[r²SCAN] lead zirconium fluoride Pb2ZrF8 (No. 62): mean net atomic charge of Pb from Bader analysis = 1.66 e, mean net atomic charge of Zr from Bader analysis = 2.87 e, mean net atomic charge of F from Bader analysis = -0.77 e